Computed values

* cubic ZnTe(110)/monoclinic HfO2(10-1) stack: r2SCAN+rVV10 with HSE06 band edges valence band offset ΔEv (positive if lower in HfO2) 2.33 eV, conduction band offset ΔEc (positive if lower in HfO2) -1.30 eV
* rhombohedral MnTiO3(01-12)/orthorhombic Ge2ON2(110) stack: r2SCAN+rVV10 with HSE06 band edges valence band offset ΔEv (positive if lower in Ge2ON2) 1.34 eV, conduction band offset ΔEc (positive if lower in Ge2ON2) 0.236 eV
* R-3c Ga2O3(0001) on Fm-3m Na2Se(111): r2SCAN+rVV10 with HSE06 band edges valence band offset ΔEv (positive if lower in Na2Se) -0.279 eV, conduction band offset ΔEc (positive if lower in Na2Se) 1.41 eV
* cubic Na2O(111)/monoclinic Bi2In4S9(101) stack: r2SCAN+rVV10 with HSE06 band edges valence band offset ΔEv (positive if lower in Bi2In4S9) 0.858 eV, conduction band offset ΔEc (positive if lower in Bi2In4S9) 2.15 eV
* orthorhombic PdSe2(001)/rhombohedral CuGaO2(01-12) stack: r2SCAN+rVV10 with HSE06 band edges valence band offset ΔEv (positive if lower in CuGaO2) 0.748 eV
* cubic CdTe(110)/monoclinic MgWO4(010) stack: r2SCAN+rVV10 with HSE06 band edges valence band offset ΔEv (positive if lower in MgWO4) 2.55 eV, conduction band offset ΔEc (positive if lower in MgWO4) -0.967 eV
* cubic SrZrO3(100)/InSe(0001) (P-6m2) stack: r2SCAN+rVV10 with HSE06 band edges valence band offset ΔEv (positive if lower in InSe) -0.469 eV, conduction band offset ΔEc (positive if lower in InSe) 3.28 eV
* I-42d ZnSiAs2(101) on P-4m2 AlInP2(100) [zincblende (110)]: r2SCAN+rVV10 with HSE06 band edges valence band offset ΔEv (positive if lower in AlInP2) 0.664 eV, conduction band offset ΔEc (positive if lower in AlInP2) 0.171 eV
* P-62m SrP(10-10) on F-43m CdS(110): r2SCAN+rVV10 with HSE06 band edges valence band offset ΔEv (positive if lower in CdS) 2.00 eV, conduction band offset ΔEc (positive if lower in CdS) 1.02 eV
* cubic ZnGa2O4(100)/orthorhombic CuSbS2(001) stack: r2SCAN+rVV10 with HSE06 band edges valence band offset ΔEv (positive if lower in CuSbS2) -2.98 eV, conduction band offset ΔEc (positive if lower in CuSbS2) -0.196 eV
* hexagonal Zr2N2S(0001)/tetragonal TaBO4(100) stack: r2SCAN+rVV10 with HSE06 band edges valence band offset ΔEv (positive if lower in TaBO4) 2.54 eV, conduction band offset ΔEc (positive if lower in TaBO4) -1.32 eV
* tetragonal PrOI(001)/cubic MgO(100) stack: r2SCAN+rVV10 with HSE06 band edges (remark: 4f levels left out) valence band offset ΔEv (positive if lower in MgO) -0.580 eV, conduction band offset ΔEc (positive if lower in MgO) -2.95 eV